SiH(CH3)3* on Ir(111) at an acac precoverage of 3.1 nm⁻², 1.61 nm² cell, acac: acetylacetonate / rev-vdW-DF2 (remark: this method missed its lab check on clean surfaces; it may split as it lands; the layer has a lower arrangement that the search missed; the search may have missed a lower arrangement of the layer; the clean surface's cell may differ in width) / shift in adsorption energy vs. the clean surface (positive if weaker): 0.10 eV
alpha-Al2O3 (R-3c), Cr on Al's site, charge -1, 4 unpaired electrons / PBEsol (remark: sensitive to a small gap between the defect's levels) / on-site spring constant k_min of chromium in the most compliant direction: 13.8 eV/Å² / middle eigenvalue of the on-site force-constant matrix of Cr: 18.9 eV/Å² / on-site spring constant k_max of chromium in the direction of greatest stiffness: 20.4 eV/Å²
clean (001) surface of tetragonal, β-Mo2N-structured W2N, ordered monolayer of the phosphonic acid C6H7O3P (R-PO(OH)2 → RPO3H* + ½ H2, R = phenyl), coverage 3.64 molecules nm⁻², 2 per surface cell / rev-vdW-DF2 (remark: not checked against measurements; the uncoated surface has a lower, rebuilt form) / energy of reaction per attached molecule starting from the unfunctionalised substrate and the gas (negative if downhill): -3.79 eV / energy change per unit area on reaction of the gas with the uncoated surface (negative if energy is released): -13.8 eV/nm²
a-In–Ga–Zn–O with cation ratio In:Ga:Zn = 3:1:1, In atom (bonded to 5 O at 2.11 to 2.18 Å), undefected host, quenched structure no. 8 / HSE06 on r2SCAN geometries (remark: such values missed their lab check, which had only other elements; a learned potential made the glass) / indium-115 quadrupolar coupling C_Q: 240 MHz
θ-TaN (P-6m2), vacancy-assisted diffusion of substitutional Zr on Ta sites, path: the lowest for long-range travel / PBEsol (remark: a rival form or path lies close; not checked against measurements) / pressure derivative of the migration barrier, dE_m/dP: 3.0 Å3 / strain derivative of the migration barrier for biaxial strain in the (001) plane (tensile positive): -205 meV/% / lowest (signed) strain coefficient of the migration energy among orientations, under uniaxial tension along [100]: -136 meV/% / (∂E_m/∂ε)_max over orientations, uniaxial stress along [100], tension positive: 42 meV/%
the aqueous equilibrium [Ta(C3H2O4)(C3H3O4)(OH)2(H2O)] ⇌ [Ta(C3H2O4)(C3H3O4)(OH)3]⁻ + H⁺, ligand, in any protonation state: malonate / ωB97M-V/SMD//B3LYP-D4 with no outer waters and a literature proton hydration energy (remark: this method missed its lab check; the method's mean absolute error on like measurements is 4.1 log units) / pK_a at 25 °C: -5.7 / standard molar Gibbs energy of reaction at 25 °C: -32.6 kJ/mol
bond-breaking step Zn(C2H5)2* → Zn(C2H5)* + C2H5* on Mo(110) with a pre-adsorbed (Cp) layer of 2.3 nm⁻², simulation cell of 1.75 nm² in the surface plane / r2SCAN+rVV10//rev-vdW-DF2 (remark: the same calculation in rev-vdW-DF2 missed its lab check on clean surfaces' barriers; no saddle was found on the path) / ΔE_max of the proposed path vs. adsorbed reactant: 0.06 eV / E_max of the proposed path vs. gas-phase reactant: -1.75 eV
vapor-phase ligand metathesis of BBr(CH2CH3)2 with Zn(C2H5)2 giving B(CH2CH3)3 and Zn(C2H5)Br / transition-state theory with Eckart tunneling on r2SCAN-D4//ωB97X-D3(BJ) (remark: not checked against measurements; overstated, as the saddle lies below the reactants) / log10 rate constant (cm3 molecule-1 s-1, 100 °C, high-P limit): -16.3 / log10 rate constant (cm3 molecule-1 s-1, 200 °C, high-P limit): -16.3 / log10 rate constant (cm3 molecule-1 s-1, 300 °C, high-P limit): -16.3 / log10 rate constant (cm3 molecule-1 s-1, 400 °C, high-P limit): -16.2
wurtzite AlN (P63mc), interstitial Au, charge +1 / r²SCAN (remark: rough, as an atom is too loosely held to be harmonic) / on-site spring constant k_min of gold in the most compliant direction: 2.1 eV/Å² / middle eigenvalue of the on-site force-constant matrix of Au: 16.3 eV/Å² / on-site spring constant k_max of gold in the direction of greatest stiffness: 47.8 eV/Å²
a-InZnO (In:Zn = 5:1), H that isn't a hydroxyl's at interstitial H (charge 0; with a neutral H atom or a hole on O) / LAK on r2SCAN geometries (remark: a learned potential made the glass; such forms are almost never the stable ones; most sites ionize in HSE06) / ¹H isotropic hyperfine coupling a_iso averaged over 4 sites: 813 MHz / isotropic part of the hydrogen-1 hyperfine tensor (lowest of 4 sites): 613 MHz / maximum isotropic ¹H hyperfine coupling constant over 4 sites: 1115 MHz / ¹H isotropic HFCC std. dev. (1σ, 4 sites): 218 MHz
fifth transition state in the aqueous cleavage of the Si-N bond of Si(NH2)3-NH2 (a cluster model of silicon nitride) by H3PO4 with H3O⁺, 3 further explicit waters, etchant at 1 mol/L, its parts already together, associative path; at this point: Si-N breaks / ωB97M-V/SMD//B3LYP-D4 / WBI of the Si–N bond to the leaving group: 0.05
m-HfO2, La replacing Hf, charge +2, spin 3/2, about C1 symmetry, nucleus: Hf with 7 O at 2.05 to 2.18 Å, 7.86 Å from the atom with the most spin / DD-PBE0 on HSE06 geometries (remark: a lower, rearranged state exists; the isotropic part lacks core polarization) / isotropic hyperfine coupling constant of ¹⁷⁷Hf: -8.27 MHz / axial part (A∥ − A_iso)/2 of the ¹⁷⁷Hf hyperfine tensor: 0.24 MHz
amorphous InGaZnO4 with 6.9 OH per nm², surface O atom (bonded to Ga, Zn and In, and to In of the adsorbate; 2.0 Å below the adsorbate-free surface's top heavy atom) beside the adsorbed product of the step O-In(acac)2* + H2O → O-In(OH)(acac)* + Hacac (earlier: In(acac)3 binds at O-H and loses acac as Hacac), coverage 0.86 per nm² / r2SCAN on r2SCAN+rVV10 geometries (remark: one small patch, and a learned potential made the glass; the surface is metastable, as it has a lower form; the product may have lower forms) / ground-state Bader charge of O: -1.28 e / Bader charge on core-ionised O, counting the hole's positive charge: -0.80 e
H-covered InP(110) at a coverage of 10.9 H atoms/nm², starting from the clean surface, lateral cell area of 1.47 nm² / r2SCAN+rVV10 (remark: a rebuilt layer, which a real surface needn't reach) / number of cleaved back bonds in the supercell: 4
RuO4* → RuO3* + O* on CsCl-type RuSi(110), Ru/Si termination, 16.5 Ru per nm² precoverage, simulation cell of 0.97 nm² in the surface plane / harmonic transition-state theory on rev-vdW-DF2 (remark: this method missed its lab check on clean surfaces' barriers; the surface itself rearranges; the program warned about an electronic state; may be too fast, as any rise to the separated fragments isn't counted) / log₁₀ of the surface reaction probability per collision from the gas phase at 300 °C: 0.0
isolated slab with 6 metal-atom layers built from bulk P21/c HfO2 in the (001) orientation, p(2×1), clean surfaces, 2 substitutional Lu at Hf sites with 1 O vacancy per 53 Å² cell, dopants in the surface cation layer / r2SCAN+rVV10 (remark: not checked against measurements) / average effective coordination number of Lu: 4.55 / mean Lu bond distance: 2.147 Å / average Bader charge on the lutetium atoms: 2.09 e / minimum distance between lutetium atoms: 4.11 Å / separation of the closest Lu–V_O pair: 2.33 Å / average bond vector change in regions remote from the dopants: 0.02 Å
Al substituting for Si near the SiO2/Al0.25Ga0.75N interfaces on both polar faces, interface 2 between Al0.25Ga0.75N (N face, (000-1)) and amorphous SiO2, 5.7 Å into the SiO2, 4 O nearest neighbours / TASK (remark: one site in one model; includes a wider rearrangement of the stack; involves a charge at which the stack's own anions bond to each other; not converged with the cell's size; the same calculation in HSE06 missed its lab check) / defect effective U parameter centered on charge state +1: -0.70 eV
magnesium at the coincidence boundary joining the (110) planes of molybdenum and body-centred cubic tantalum, areal solute density 1/0.63 nm⁻², commensurate 9:8 surface cells, θ = 19.5°, ε(Ta) = 1.1%, 1.1% / RPBE (remark: the same calculation in r2SCAN missed its lab check; an idealized interface, with no sites tried inside the Ta; an atom of the conductor has entered the other material) / change in Griffith work of interfacial separation per solute atom (Rice-Wang, negative if embrittling), solute on the molybdenum fracture surface: -2.18 eV
Cl-passivated 2×1 Si(100) surface with each dimer atom capped by a single Cl, one impact of a neutral 5 eV F atom, incident at 0° to the surface normal, trajectory 1.91 Å and 0.14 Å from two Si atoms at depths of 1.2 Å and 2.5 Å below the top respectively, 0 K slab, snapshot at peak projectile force / PBEsol on r2SCAN geometries (remark: not checked against measurements; one trajectory, not a mean) / E_pot − E_pot(slab at rest, projectile at ∞): 1.46 eV
gaseous S(OH)(OtBu), name: (tert-butoxo)(hydroxo)sulfur / binary-encounter-Bethe (BEB) theory on G0W0 levels//ωB97X-D3(BJ) (remark: not checked against measurements) / electron-impact ionisation rate coefficient for Maxwellian electrons at kT = 2 eV: 4.4e-16 m³/s / electron-impact ionisation rate coefficient for Maxwellian electrons at kT = 3 eV: 3.4e-15 m³/s / electron-impact ionisation rate coefficient for Maxwellian electrons at kT = 5 eV: 2.3e-14 m³/s / electron-impact ionisation rate coefficient for Maxwellian electrons at kT = 10 eV: 1.2e-13 m³/s
dimerized (100) surface of Si0.5Ge0.5 with (2×1) periodicity and one hydrogen atom adsorbed on each dimer atom, C atom (in C4H12NSi; bonded to 3 H and C; one of 2 alike) of the adsorbed product of the step Si-H* + SiH2(NEt2)2 → Si-SiH2(NEt2)* + HNEt2, adsorbed at a surface density of 0.82 × 10¹⁴ per cm² / HSE06 ΔSCF on r2SCAN+rVV10 geometries (remark: its lab check passed, but had no case like this; one random arrangement of the alloy; the product may have lower forms) / C 1s binding energy (referenced to the vacuum level of the adsorbate-free surface, calibrated to one measured line): 289.41 eV
wurtzite ZnO, Ru replacing Zn, net magnetization 1 μB (q = +3), 0 μB (q = +2) / HSE06 + one-dimensional multiphonon theory (remark: the repulsion is overstated; such values missed their lab check badly, and real capture can be far faster) / hole-capture cross section of the +2 charge state at 300 K, direct multiphonon process: 3e-23 cm² / hole-capture cross section of the +2 charge state at 450 K, direct multiphonon process: 3.8e-22 cm² / hole capture coefficient C_p at 300 K by direct multiphonon capture, initial charge state +2: 2.7e-16 cm³/s / activation energy of the hole capture cross section near 300 K for charge state +2: 0.18 eV
a-In–Ga–Zn–O with cation ratio In:Ga:Zn = 1:3:6, Ga atom (with a share of the trapped electrons; neighbours O at 1.88, 1.88 and 1.93 Å; nearest metal Zn at 2.52 Å; 1.69 Å from the defect) at an O vacancy holding one H (charge -1; as H on metal; the missing O was bonded to 1 Ga and 3 Zn; nearest metals Zn at 1.5 Å, Ga at 1.7 Å, Zn at 2.0 Å, Zn at 2.3 Å and Ga at 3.4 Å) / LAK on r2SCAN geometries (remark: such values missed their lab check; a learned potential made the glass; metals trap two of the electrons, and in HSE06 such forms are almost never as stable as charge +1) / ⁷¹Ga NMR quadrupolar coupling parameter C_Q: 15.6 MHz / electric field gradient asymmetry parameter: 0.53
CH2 on F-precovered Ru(0001) (11.8 F/nm²), simulation cell of 1.02 nm² in the surface plane / RPBE//rev-vdW-DF2 (remark: the same calculation in rev-vdW-DF2 missed its lab check on clean surfaces) / formation energy with CH4(g) and H2(g) as reference states: 1.96 eV / shift in adsorption energy vs. the clean surface (positive if weaker): 1.02 eV
the reactant complex of the gas-phase ligand exchange Rh(CH3)F5 + Al(CH3)3 → Rh(CH3)2F4 + Al(CH3)2F, quartet / r2SCAN-D4//ωB97X-D3(BJ) (remark: not checked against measurements; a species has a lower, rearranged form; a species is a high-lying quartet, not what would really form) / enthalpy relative to the separated reactants at 298 K: -354.3 kJ/mol
the reaction Ni(CH2CHCH2)2* → Ni(CH2CHCH2)* + CH2CHCH2* on Ni/Si-terminated NiSi(111) precovered with 5.2 I per nm², 1.16 nm² cell / RPBE//rev-vdW-DF2 (remark: the saddle has no imaginary mode on a rigid slab; the surface itself rearranges; the top lies below the separated reactants or products) / transition-state energy referenced to the vapour-phase reactant: 1.74 eV / ΔΔE_TS (covered − clean, each vs. gas phase): 2.71 eV
the transition state of the gas-phase protolysis Pt(CH3)3Cp + HI → Pt(CH3)2CpI + CH4, singlet path, step 1 of 2 / ωB97X-D3(BJ) / Pt-C bond length (bond that breaks during the reaction): 2.23 Å / Mayer bond order of the Pt–C bond broken in the reaction: 0.61 / H-I bond length (bond that breaks during the reaction): 2.16 Å / Mayer bond order of the H–I bond broken in the reaction: 0.46 / Pt-I internuclear distance for the bond formed in going from reactants to products: 3.67 Å / Mayer bond order for the platinum–iodine bond established in the course of the reaction: 0.09
F on Te's site in free-standing monolayer GaTe / HSE06 (remark: a lower bound, as the guest's own compounds aren't counted; not checked against measurements) / E_f (q = 0, Ga-rich, μ_F from F2 gas): -2.03 eV / E_f (q = 0, Te-rich, μ_F from F2 gas): -1.09 eV
Pd diffusion along the coincidence interface of Rh(111) with Ti-terminated TiN(111), matched at 16:13 surface cells, rotated by 13.9°, TiN strained by -0.4% and -0.4% / PBEsol (remark: the same calculation in r2SCAN missed its lab check; an idealized interface; metastable, as the host can rebuild around the defect) / Q along [-101] (formation + migration): 3.45 eV / Q along [1-21] (formation + migration): 3.45 eV / activation energy in the easiest direction minus the bulk value: -0.49 eV / Q_gb − Q_v + E_seg (minimum over directions, E_seg < 0 for segregation): -0.68 eV
zinc blende AlN with Be on 25% of the cation sites and Zr on 25% of the cation sites, stress-free, one quasi-random Al24Be12Zr12N48 cell / LDA (remark: not checked against measurements) / lattice constant a: 4.400 Å
alpha-cristobalite SiO2 (101) surface carrying 4.9 × 10¹⁴ single silanols/cm², loss peak (mostly the O-H stretch of hydrogen-bonded OH bonded to Mo) in the infrared difference spectrum (after less before, reacting groups only, field normal to the surface, 20 cm-1 line width) of the step O-MoCl3(OH)* + H2O → O-MoCl2(OH)2* + HCl (earlier: MoCl5 binds at O-H and loses Cl as HCl, then H2O replaces the grafted group's Cl with OH, releasing HCl), lateral cell size 1.6 nm² / r2SCAN+rVV10 (remark: such values missed their lab check in r2SCAN+rVV10; the product may have lower forms) / vibrational frequency in the harmonic approximation: 3057 cm^-1
clean Cu(111) surface after addition of 9.1 O/nm², recoil ejection of Cu from the surface, surface-normal outward recoil, Cu with 6 Cu-Cu / 2 Cu-O bonds to the surface, 0.75 Å below the topmost atom, lateral cell 0.66 nm², 0 K / r2SCAN molecular dynamics (remark: not checked against measurements) / estimated residual outward kinetic energy of Cu after escape, for a recoil energy of 8.158 eV: 1.13 eV